Compound & Space group & Theory & Remark & Softest optical mode frequency at q = 0 (negative if unstable) [cm⁻¹] \\
\hline
monoclinic Ag₂GaY₈ & C2/m, no. 12 & MACE-MPA-0 (machine-learned potential) & - & 41.50 \\
orthorhombic Co₃NiPd & Cmcm, no. 63 & SevenNet-0 (machine-learned potential) & - & 35.52 \\
BaScP & P4/nmm & DFT-PBEsol & - & 52.68 \\
trigonal Ba₇CaSr₄ & P3̄m1, no. 164 & DFT-PBEsol & - & 24.61 \\
Ti2V2Ir & I4/mmm & DFT-PBEsol & - & 128.9 \\
FeCo5Ga4 & P4/mmm & PET-OMat-S (machine-learned potential) & - & 76.44 \\
trigonal Ag₂Cr₂Se₆Ti & P3̄1m, no. 162 & DFT-PBEsol & - & 18.41 \\
tetragonal CdMgO₄Zn₂ & I4̄m2, no. 119 & DFT-PBEsol & - & 116.5 \\
HgZn2SSe2 & Cm & Stillinger-Weber (force field) & - & 71.62 \\
monoclinic NiO₄V & C2/m, no. 12 & SevenNet-0 (machine-learned potential) & - & 88.60 \\
tetragonal N₄Sc₄Ti & I4/m, no. 87 & PET-OMat-S (machine-learned potential) & - & 226.3 \\
tetragonal CuZr₈ & I4/mmm, no. 139 & PET-MAD-S 1.6 (machine-learned potential) & doubtful: it relaxed to a cell whose proportions differ from the given one's by over 8% & 68.22 \\
rhombohedral CdSe₄Sn₃ & R3̄m, no. 166 & PET-OMAD-S (machine-learned potential) & - & 47.52 \\
rhombohedral AuCuPt₂ & R3̄m, no. 166 & PET-OMAD-S (machine-learned potential) & - & 47.36 \\
monoclinic Ge₅S₂Se₂Te & Cm, no. 8 & MACE-MPA-0 (machine-learned potential) & doubtful: it relaxed to a cell whose proportions differ from the given one's by over 8% & 47.45 \\
orthorhombic AlGa₂N₂P & Imm2, no. 44 & PET-MAD-S 1.6 (machine-learned potential) & - & 162.7 \\
orthorhombic Hf₂NbO₈Ta & Cmm2, no. 35 & SevenNet-l3i5 (machine-learned potential) & - & 68.15 \\
rhombohedral In₄MgNi₂ & R3̄m, no. 166 & MACE-MPA-0 (machine-learned potential) & - & 57.08 \\
V2RhPt3 & Pmm2 & PET-OMat-S (machine-learned potential) & - & 61.38 \\
rhombohedral LiSe₂V & R3m, no. 160 & PET-OMAD-S+D3(BJ) (machine-learned potential) & - & 161.5 \\
Pd2NiSb6 & P-31m & DFT-PBEsol & - & 59.98 \\
rhombohedral BaGePtSr & R3m, no. 160 & SevenNet-l3i5 (machine-learned potential) & - & 51.20 \\
tetragonal Ag₂BeS₄Sn & I4̄, no. 82 & PET-MAD-S 1.6 (machine-learned potential) & - & 39.58 \\
cubic InLaMgSr & F4̄3m, no. 216 & PET-OMAD-S (machine-learned potential) & - & 87.68 \\